## gas-phase reaction Sc(N(CH3)2)3 → ScH(N(CH3)2)2 + CH3NCH2
RPBE//PBE0-D3(BJ) results
remark: the same calculation in ωB97M-V missed its lab check on main-group barriers; the saddle lies below the separated products
ΔH‡_298 (single step): 105.8 kJ mol⁻¹

## the gas-phase reaction Mn(iPr-amd)2 + NH3 → Mn(NH2)(iPr-amd) + HiPr-amd, iPr-amd: N,N'-diisopropylacetamidinato
r2SCAN-D4//PBE0-D3(BJ) results
remark: not checked against measurements; the saddle lies below the separated products; the reactants first form a complex; the barrier from the reactants' complex may be much higher
one-step barrier height in enthalpy at 298 K with respect to the free reactants: -21.7 kJ mol⁻¹

## the gas-phase reaction Al(iPr-amd)I2 → Al(CH3)I2 + CH3CH(CH3)NC(CH3)NCHCH3, iPr-amd: N,N'-diisopropylacetamidinate
CCSD(T)//PBE0-D3(BJ) results
remark: the same calculation in ωB97M-V missed its lab check on main-group barriers; the saddle lies below the separated products; a bond opens before this saddle, over an unknown barrier
ΔH‡_298 (single step): 266.5 kJ mol⁻¹

## gas-phase reaction Ir(MeCp)(CO)2 + H2 → IrH(CO)2 + MeCpH
ωB97M(2)//PBE0-D3(BJ) results
remark: not checked against measurements; the saddle lies below the separated products; oxidative addition wasn't searched
one-step barrier height in enthalpy at 298 K with respect to the free reactants: 168.1 kJ mol⁻¹